Relaxed structures from a DFT study of interstitial H at the threading screw (c-type) dislocation in AlN (P63mc)

They can include metastable forms and reference structures, such as a clean host or a free molecule. Learned potentials proposed many of the starting structures, and made any amorphous part.

The defect in the dipole's cell (Al336HN336, charge -1), relaxed in r2SCAN:
673
Lattice="17.0646 -18.8737 2.4891 20.2065 18.8737 -2.4891 0 0 9.9566" pbc="T T T"
N 26.649 11.677 -1.416
N 17.388 11.668 -1.326
N 15.871 14.315 -1.307
N 20.468 11.689 -1.202
N 23.56 11.688 -1.233
N 18.929 14.4 -1.091
Al 14.232 9.896 -1.019
N 22.021 14.398 -1.044
Al 26.675 9.872 -0.874
Al 15.801 7.227 -0.823
Al 25.121 7.179 -0.751
Al 17.356 9.882 -0.762
Al 15.807 12.535 -0.817
N 20.477 17.105 -0.788
Al 20.458 9.884 -0.652
Al 23.566 9.881 -0.69
Al 25.125 12.572 -0.673
Al 17.346 4.506 -0.558
Al 18.902 7.189 -0.648
Al 22.011 7.185 -0.625
Al 18.907 12.581 -0.617
Al 22.015 12.579 -0.57
Al 20.454 4.494 -0.472
Al 23.574 4.485 -0.532
Al 17.356 15.27 -0.505
Al 20.465 15.274 -0.382
Al 18.9 1.809 -0.237
Al 22.017 1.8 -0.238
N 4.92 4.508 -0.107
N 31.266 1.888 0.003
Al 1.814 0.884 0.094
Al 4.907 0.883 0.093
Al 35.978 0.883 0.145
N 7.983 4.62 0.097
Al 14.11 -0.921 0.197
Al 26.584 -0.949 0.23
N 9.337 2.081 0.176
N 32.852 4.529 0.216
Al 7.946 0.929 0.252
Al 32.798 0.921 0.271
N 9.599 7.213 0.401
Al 15.764 -3.58 0.491
Al 25.074 -3.598 0.506
Al 6.459 3.599 0.482
N 11.157 9.899 0.543
N 11.067 -4.505 0.601
N 11.159 4.512 0.588
N 29.82 -4.496 0.664
Al 11.065 1.504 0.674
N 29.723 4.494 0.679
Al 12.664 -3.53 0.824
Al 29.748 -1.519 0.798
Al 7.982 6.356 0.807
N 12.71 7.212 0.76
Al 26.6 -6.335 0.888
Al 28.085 -3.768 0.903
Al 31.331 3.527 0.903
Al 9.45 3.779 0.883
N 28.192 7.183 0.876
N 14.261 9.906 0.882
N 12.871 1.969 1.038
N 26.637 9.871 1.025
N 7.984 -4.49 1.058
N 26.628 4.47 1.111
N 14.279 4.56 1.096
N 15.817 7.216 1.078
N 25.088 7.179 1.145
N 17.365 9.901 1.137
N 15.814 12.601 1.079
Al 11.133 -6.29 1.179
N 31.582 -1.968 1.189
N 9.568 -1.738 1.226
N 28.227 1.701 1.243
Al 11.119 6.314 1.167
N 20.455 9.893 1.248
N 23.547 9.89 1.21
N 25.097 12.592 1.23
Al 9.575 -8.998 1.319
Al 29.747 -6.28 1.275
N 17.342 4.477 1.341
Al 29.783 6.266 1.279
N 18.901 7.184 1.252
N 21.995 7.182 1.277
Al 12.673 9.009 1.319
N 18.913 12.605 1.282
N 22.006 12.598 1.33
N 4.911 -4.481 1.35
N 20.438 4.474 1.429
N 23.539 4.473 1.371
N 17.36 15.31 1.387
Al 9.569 -3.62 1.513
N 6.439 -1.778 1.531
N 25.056 1.772 1.541
Al 28.224 8.969 1.465
Al 14.221 11.702 1.478
N 20.46 15.301 1.516
Al 8.021 -6.306 1.553
N 34.454 -1.751 1.647
N 15.762 1.752 1.578
Al 28.217 3.575 1.554
Al 12.702 3.689 1.558
Al 26.668 6.278 1.629
Al 14.235 6.352 1.575
Al 15.786 9.014 1.623
Al 31.363 -3.685 1.665
N 3.365 -1.773 1.674
N 18.87 1.77 1.663
N 21.974 1.77 1.664
Al 25.11 8.972 1.716
Al 26.657 11.643 1.667
Al 17.333 6.3 1.812
Al 18.895 8.99 1.801
Al 22.004 8.985 1.833
Al 17.342 11.693 1.754
Al 23.56 11.677 1.844
Al 15.767 14.393 1.753
Al 6.475 -3.613 1.919
Al 15.769 3.611 1.913
Al 25.107 3.598 1.945
Al 20.445 6.291 1.909
Al 23.555 6.287 1.854
Al 20.451 11.685 1.875
N 17.29 -0.929 1.986
N 20.406 -0.924 1.97
N 23.502 -0.933 1.992
N 1.81 0.924 1.995
N 4.91 0.93 1.999
N 35.965 0.932 2.041
Al 18.889 14.384 1.984
Al 22.008 14.375 2.033
Al 3.367 -3.604 2.081
N 14.085 -0.975 2.117
N 26.547 -0.952 2.104
N 7.952 0.941 2.117
Al 18.881 3.601 2.07
Al 21.993 3.597 2.078
Al 7.888 -0.886 2.227
Al 10.673 -0.713 2.205
Al 14.131 0.949 2.186
Al 26.514 0.872 2.226
N 32.768 0.969 2.194
N 18.876 -14.375 2.334
N 18.862 -3.612 2.253
N 21.975 -3.618 2.266
Al 4.903 -0.912 2.341
Al 32.82 -0.946 2.269
Al 29.285 0.682 2.288
Al 17.31 0.912 2.332
Al 23.519 0.904 2.338
Al 20.449 17.068 2.285
N 15.758 -14.37 2.427
N 20.423 -6.298 2.434
N 15.746 -3.618 2.387
N 25.088 -3.635 2.408
Al 1.814 -0.91 2.383
Al 35.981 -0.908 2.388
Al 20.423 0.909 2.358
N 10.976 1.003 2.437
N 6.478 3.623 2.388
N 17.32 -11.687 2.515
N 20.429 -11.679 2.485
N 18.873 -8.99 2.518
N 17.315 -6.299 2.489
N 23.537 -6.308 2.529
N 29.605 -1.032 2.548
N 23.524 -11.645 2.604
N 15.768 -9 2.632
N 21.978 -8.98 2.551
N 14.209 -11.67 2.694
N 25.097 -8.996 2.732
N 14.206 -6.34 2.69
N 12.634 -3.682 2.729
Al 15.734 -1.767 2.725
Al 18.858 -1.782 2.657
Al 21.961 -1.785 2.667
Al 3.36 1.782 2.678
N 9.555 3.702 2.742
N 8.027 6.331 2.707
N 26.64 -6.332 2.786
N 28.178 -3.735 2.753
Al 25.036 -1.792 2.773
Al 6.44 1.788 2.777
Al 34.395 1.765 2.792
N 31.29 3.67 2.812
Al 17.325 -15.294 2.879
Al 20.427 -15.295 2.857
N 12.644 -8.993 2.886
Al 20.422 -4.479 2.906
Al 14.22 -15.295 3.045
Al 18.879 -12.597 3.034
N 11.08 -11.68 2.995
Al 17.323 -4.479 2.963
Al 23.525 -4.485 2.99
Al 28.066 -1.883 3.047
Al 9.494 1.857 3.046
Al 4.911 4.487 2.969
Al 15.778 -12.596 3.136
Al 21.973 -12.585 3.08
Al 17.334 -9.899 3.144
Al 20.427 -9.887 3.107
Al 18.879 -7.185 3.068
Al 21.972 -7.177 3.094
N 11.085 -6.306 3.08
N 11.16 6.286 3.068
Al 23.514 -9.867 3.222
N 9.535 -8.994 3.218
Al 15.79 -7.205 3.193
N 29.783 -6.269 3.176
Al 14.24 -4.54 3.175
Al 7.979 4.53 3.228
N 29.736 6.29 3.181
N 12.711 8.984 3.219
Al 14.233 -9.891 3.326
Al 25.066 -7.195 3.277
Al 26.602 -4.519 3.278
Al 12.723 -1.96 3.317
Al 32.892 4.525 3.255
Al 12.678 -12.582 3.381
N 9.426 -3.726 3.382
Al 31.361 1.939 3.391
N 28.066 3.7 3.433
N 28.194 8.982 3.365
N 14.264 11.692 3.375
Al 26.635 -9.867 3.474
Al 12.679 -7.206 3.478
N 7.96 -6.333 3.453
N 12.669 3.53 3.456
N 14.249 6.28 3.47
N 26.61 6.321 3.532
Al 9.568 7.205 3.473
N 15.808 8.987 3.521
Al 11.124 -9.903 3.623
Al 28.186 -7.173 3.583
N 31.307 -3.533 3.559
N 25.084 8.989 3.616
Al 11.126 9.907 3.624
N 17.369 11.688 3.65
N 26.64 11.664 3.568
N 15.838 14.4 3.634
Al 11.101 -4.519 3.667
Al 11.075 4.507 3.686
Al 29.739 4.488 3.741
N 17.346 6.274 3.711
N 18.906 8.98 3.7
N 21.999 8.984 3.735
N 23.555 11.695 3.745
Al 9.569 -7.216 3.838
Al 29.688 -4.472 3.773
N 6.434 -3.578 3.829
N 10.962 -1.369 3.801
N 15.782 3.567 3.804
N 20.442 6.276 3.808
N 23.532 6.279 3.756
Al 12.664 7.204 3.85
N 20.462 11.691 3.776
N 29.6 1.356 3.878
N 25.06 3.578 3.854
Al 28.218 7.189 3.946
N 18.92 14.4 3.886
N 22.02 14.401 3.934
N 3.347 -3.575 3.98
N 18.879 3.576 3.968
N 21.973 3.574 3.978
Al 14.226 9.902 3.959
N 7.908 -0.868 4.073
N 14.12 0.868 4.101
N 26.514 0.867 4.076
Al 26.666 9.868 4.108
Al 15.79 12.59 4.138
Al 7.971 -4.6 4.174
Al 9.289 -2.058 4.206
N 4.888 -0.878 4.24
N 32.793 -0.864 4.175
N 17.298 0.878 4.224
N 23.492 0.874 4.236
Al 14.197 4.496 4.15
Al 26.61 4.572 4.224
Al 15.776 7.201 4.154
Al 25.094 7.207 4.228
Al 17.34 9.89 4.211
N 20.484 17.104 4.185
Al 31.125 -1.752 4.341
N 1.803 -0.879 4.282
N 35.964 -0.874 4.28
N 20.409 0.88 4.256
Al 12.457 1.772 4.259
Al 27.914 2.024 4.261
Al 18.885 7.191 4.327
Al 20.449 9.887 4.325
Al 23.556 9.891 4.288
Al 25.123 12.576 4.306
Al 4.907 -4.508 4.428
Al 17.311 4.498 4.416
Al 23.535 4.499 4.45
Al 21.995 7.192 4.354
Al 18.901 12.582 4.36
Al 22.011 12.583 4.408
Al 20.43 4.497 4.506
Al 17.353 15.273 4.473
N 15.795 -1.824 4.62
N 18.874 -1.813 4.555
N 21.969 -1.817 4.564
N 3.388 1.809 4.578
Al 15.703 1.807 4.597
Al 20.466 15.274 4.593
Al 6.437 -1.811 4.669
N 25.064 -1.83 4.659
Al 34.362 -1.799 4.671
N 6.523 1.81 4.678
Al 18.854 1.809 4.733
Al 21.965 1.806 4.749
Al 25.047 1.804 4.677
N 34.453 1.825 4.689
N 17.321 -15.26 4.779
N 20.433 -15.262 4.758
N 20.43 -4.503 4.806
Al 3.353 -1.81 4.758
N 14.202 -15.257 4.942
N 18.881 -12.579 4.934
N 17.324 -4.509 4.862
N 23.548 -4.51 4.891
N 28.149 -1.926 4.853
N 9.703 1.86 4.904
N 4.943 4.499 4.871
N 15.765 -12.576 5.036
N 21.989 -12.57 4.982
N 17.329 -9.898 5.044
N 20.435 -9.885 5.008
N 18.88 -7.197 4.968
N 21.99 -7.19 4.995
Al 20.425 -0.885 5.049
N 23.543 -9.874 5.122
N 15.786 -7.229 5.091
N 14.263 -4.617 5.071
Al 17.338 -0.881 5.058
Al 23.521 -0.889 5.082
Al 1.827 0.884 5.072
Al 4.941 0.88 5.082
Al 36 0.885 5.111
N 8.061 4.519 5.118
Al 17.319 -17.091 5.185
N 14.212 -9.88 5.225
N 25.105 -7.205 5.174
N 26.671 -4.53 5.172
N 12.909 -2.077 5.151
Al 14.3 -0.925 5.225
Al 26.663 -0.946 5.185
Al 8.133 0.924 5.181
N 31.542 2.054 5.231
N 32.912 4.609 5.151
N 12.654 -12.542 5.273
Al 18.883 -3.579 5.332
Al 21.984 -3.581 5.343
Al 32.951 0.921 5.302
Al 18.878 -14.395 5.412
N 26.671 -9.881 5.373
N 12.649 -7.21 5.38
N 9.613 7.202 5.37
Al 15.774 -14.398 5.506
N 11.092 -9.894 5.524
N 28.239 -7.19 5.482
Al 20.432 -6.278 5.513
Al 15.788 -3.596 5.453
Al 25.09 -3.579 5.499
Al 6.482 3.582 5.476
N 11.16 9.894 5.524
Al 17.334 -11.699 5.593
Al 20.428 -11.687 5.563
Al 18.883 -8.987 5.595
Al 21.977 -8.974 5.632
Al 17.339 -6.288 5.564
Al 23.535 -6.278 5.612
N 11.089 -4.509 5.566
N 11.179 4.508 5.579
N 29.725 4.493 5.643
Al 23.516 -11.666 5.692
Al 15.797 -9.005 5.712
N 9.54 -7.207 5.739
N 29.802 -4.469 5.671
Al 11.183 -1.498 5.652
N 12.706 7.199 5.747
Al 14.236 -11.68 5.767
Al 25.081 -8.981 5.813
Al 14.267 -6.352 5.783
Al 29.804 1.472 5.754
Al 9.583 3.534 5.804
Al 8.022 6.301 5.778
N 28.188 7.201 5.848
Al 26.637 -6.285 5.86
Al 12.797 -3.774 5.859
Al 28.18 -3.491 5.875
Al 31.439 3.755 5.933
N 14.264 9.889 5.858
Al 12.679 -9.002 5.964
N 9.377 -1.965 6.018
N 14.266 4.492 6.033
N 15.81 7.193 6.05
N 26.647 9.895 6.008
N 15.852 12.549 6.039
Al 11.123 -11.692 6.08
Al 11.13 -6.309 6.145
N 7.971 -4.556 6.078
N 27.987 1.938 6.075
N 26.604 4.546 6.13
N 25.08 7.206 6.129
N 17.372 9.877 6.11
N 12.68 1.742 6.199
Al 11.116 6.293 6.157
Al 29.777 6.286 6.247
N 18.903 7.179 6.229
N 20.458 9.891 6.227
N 23.548 9.901 6.189
N 25.111 12.603 6.205
Al 9.575 -9.002 6.294
Al 29.738 -6.251 6.26
N 4.909 -4.474 6.328
N 31.366 -1.682 6.303
N 17.341 4.48 6.319
N 23.532 4.479 6.35
N 21.995 7.185 6.256
Al 12.676 8.999 6.296
N 18.926 12.594 6.262
N 22.015 12.6 6.308
N 20.44 4.474 6.407
Al 28.231 8.985 6.444
Al 14.24 11.681 6.445
N 17.403 15.298 6.383
Al 9.547 -3.684 6.538
N 15.809 1.779 6.501
Al 12.68 3.624 6.488
Al 14.23 6.307 6.529
N 20.486 15.3 6.492
Al 8.014 -6.347 6.555
Al 31.321 -3.566 6.579
N 34.47 -1.768 6.574
N 6.487 -1.749 6.565
N 18.884 1.773 6.635
N 21.981 1.769 6.649
N 25.071 1.767 6.57
Al 28.177 3.658 6.601
Al 26.659 6.328 6.632
Al 15.788 8.995 6.595
Al 26.681 11.679 6.645
N 3.379 -1.769 6.659
Al 25.113 8.995 6.699
Al 17.365 11.658 6.73
Al 15.854 14.292 6.744
H 28.816 -1.318 6.84
Al 17.335 6.299 6.79
Al 23.556 6.292 6.834
Al 18.902 8.98 6.778
Al 22.009 8.987 6.812
Al 23.572 11.685 6.823
Al 6.481 -3.608 6.898
N 20.42 -0.925 6.95
Al 15.775 3.614 6.89
Al 25.104 3.603 6.927
Al 20.448 6.29 6.887
Al 20.464 11.68 6.854
N 17.331 -0.928 6.964
N 23.505 -0.937 6.975
N 1.834 0.925 6.973
N 4.953 0.931 6.977
N 36.004 0.934 7.014
Al 18.886 3.603 7.045
Al 18.926 14.371 6.965
Al 22.03 14.375 7.011
N 17.34 -17.06 7.083
Al 3.371 -3.601 7.062
N 14.293 -0.937 7.09
N 26.582 -0.935 7.062
N 8.159 0.977 7.102
Al 21.997 3.597 7.06
N 18.875 -3.614 7.233
N 21.983 -3.62 7.244
Al 8.119 -0.946 7.171
Al 11.573 0.721 7.181
Al 14.359 0.89 7.199
Al 26.682 0.914 7.18
N 32.958 0.947 7.168
N 18.888 -14.376 7.312
Al 4.94 -0.91 7.322
Al 32.993 -0.888 7.276
Al 30.186 -0.707 7.336
Al 17.347 0.913 7.306
Al 20.438 0.908 7.337
Al 23.546 0.9 7.319
Al 20.499 17.066 7.268
N 15.775 -14.366 7.405
N 20.431 -6.302 7.413
N 15.768 -3.621 7.359
N 25.1 -3.629 7.395
N 11.271 -0.995 7.412
Al 1.828 -0.909 7.36
Al 36.004 -0.907 7.357
N 6.499 3.619 7.372
N 17.329 -11.684 7.493
N 20.44 -11.684 7.464
N 18.88 -8.993 7.496
N 21.989 -8.989 7.531
N 17.324 -6.303 7.465
N 23.545 -6.307 7.511
N 23.549 -11.675 7.588
N 15.776 -8.992 7.611
Al 18.88 -1.783 7.64
Al 21.972 -1.787 7.645
N 29.909 1.061 7.555
N 14.227 -11.646 7.666
N 25.105 -9 7.709
N 14.222 -6.327 7.684
N 12.692 -3.697 7.718
Al 15.804 -1.785 7.746
Al 25.081 -1.77 7.719
Al 3.385 1.782 7.653
Al 6.511 1.77 7.712
N 9.612 3.684 7.71
N 8.04 6.34 7.67
Al 20.441 -15.296 7.835
N 26.661 -6.331 7.75
N 28.244 -3.682 7.793
Al 34.469 1.786 7.813
N 31.355 3.719 7.79
Al 17.337 -15.294 7.858
N 12.647 -8.985 7.864
Al 17.335 -4.485 7.938
Al 20.431 -4.482 7.885
Al 14.236 -15.282 8.01
Al 18.887 -12.598 8.013
N 11.09 -11.67 7.983
Al 18.885 -7.187 8.046
N 11.09 -6.28 8.046
Al 23.535 -4.481 7.969
Al 12.752 -1.851 8.019
Al 4.923 4.48 7.95
Al 15.787 -12.59 8.111
Al 21.985 -12.594 8.062
Al 17.34 -9.897 8.124
Al 20.433 -9.89 8.086
Al 21.98 -7.182 8.072
Al 31.424 1.873 8.113
N 11.164 6.307 8.059
N 29.744 6.28 8.146
Al 23.528 -9.884 8.198
N 9.54 -8.975 8.196
Al 15.8 -7.201 8.18
Al 25.08 -7.194 8.244
N 29.794 -6.292 8.161
Al 14.269 -4.524 8.202
Al 26.634 -4.513 8.212
Al 8.007 4.542 8.157
N 12.714 8.992 8.196
Al 14.242 -9.875 8.306
Al 28.311 -1.918 8.314
Al 9.523 1.963 8.298
Al 32.927 4.528 8.281
N 28.198 8.974 8.344
N 14.274 11.677 8.348
Al 12.711 -12.536 8.366
Al 26.638 -9.878 8.449
N 9.58 -3.524 8.436
N 12.822 3.729 8.358
N 14.29 6.334 8.43
Al 12.683 -7.196 8.451
N 8.001 -6.275 8.45
N 31.475 -3.691 8.452
N 28.23 3.526 8.492
N 26.651 6.268 8.527
Al 9.569 7.207 8.455
N 15.823 8.998 8.497
Al 11.126 -9.889 8.604
Al 28.192 -7.176 8.564
Al 11.147 4.521 8.645
N 25.099 8.975 8.597
Al 11.125 9.899 8.601
Al 11.174 -4.501 8.664
Al 29.795 -4.493 8.724
Al 29.823 4.487 8.74
N 17.361 6.281 8.693
N 23.55 6.268 8.732
N 18.918 8.974 8.68
N 22.007 8.979 8.713
Al 9.586 -7.196 8.829
N 6.468 -3.563 8.789
N 11.283 1.374 8.779
N 15.815 3.58 8.801
N 25.103 3.561 8.819
N 20.456 6.272 8.787
Al 12.681 7.216 8.816
N 18.904 3.574 8.945
Al 28.235 7.177 8.935
N 3.372 -3.574 8.96
N 30.047 -1.288 8.995
N 14.339 0.871 9.046
N 22.001 3.571 8.959
Al 8.054 -4.491 9.132
N 8.13 -0.865 9.086
N 33.042 -0.852 9.136
N 26.763 0.86 9.099
Al 14.279 4.601 9.149
Al 9.798 -1.766 9.242
N 4.95 -0.876 9.215
N 17.36 0.879 9.206
N 20.449 0.879 9.236
N 23.568 0.871 9.215
Al 28.474 1.71 9.202
Al 12.959 2.061 9.182
Al 26.698 4.468 9.184
Al 31.659 -2.023 9.327
N 1.842 -0.879 9.258
N 36.039 -0.872 9.255
Al 4.94 -4.496 9.404
N 18.853 -1.81 9.54
N 21.963 -1.817 9.544
Al 6.549 -1.804 9.584
N 15.719 -1.808 9.648
N 25.054 -1.838 9.621
N 3.364 1.812 9.552
N 6.448 1.826 9.607
Al 15.812 1.812 9.638
Al 25.18 1.787 9.594
N 20.446 -15.262 9.735
Al 3.398 -1.808 9.729
Al 34.496 -1.804 9.709
N 34.406 1.818 9.713
N 17.334 -15.259 9.758
N 17.3 -4.499 9.841
N 20.418 -4.501 9.785
N 14.225 -15.249 9.914
N 18.883 -12.576 9.912
N 18.869 -7.192 9.948
N 23.531 -4.514 9.869
N 12.538 -1.857 9.877
N 15.772 -12.568 10.012
N 21.993 -12.576 9.961
N 17.323 -9.887 10.024
N 20.432 -9.885 9.986
N 21.98 -7.192 9.972
Al 17.304 -0.879 10.048
Al 20.418 -0.885 10.027
Al 23.518 -0.89 10.047
N 23.537 -9.881 10.095
N 15.762 -7.197 10.076
N 25.085 -7.228 10.144
N 26.602 -4.617 10.104
N 14.184 -4.516 10.093
Al 17.344 -17.09 10.166
N 14.211 -9.871 10.205
N 28.006 -2.068 10.159
N 12.673 -12.54 10.264
N 12.636 -7.199 10.349
Al 18.869 -3.578 10.31
Al 21.973 -3.582 10.322
Al 18.888 -14.394 10.39
N 26.668 -9.882 10.352
Al 15.789 -14.388 10.481
Al 20.431 -11.688 10.541
N 11.093 -9.889 10.502
N 28.228 -7.196 10.469
Al 17.328 -6.278 10.546
Al 20.425 -6.276 10.491
Al 17.336 -11.691 10.571
Al 18.88 -8.983 10.574
Al 21.974 -8.976 10.607
Al 23.525 -6.285 10.585
Al 23.52 -11.67 10.662
Al 15.788 -8.986 10.692
N 9.543 -7.198 10.726
Al 14.247 -11.67 10.753
Al 25.071 -8.995 10.789
Al 14.227 -6.296 10.755
Al 12.677 -8.99 10.942
Al 11.129 -11.689 11.053
N 17.322 -17.06 12.066
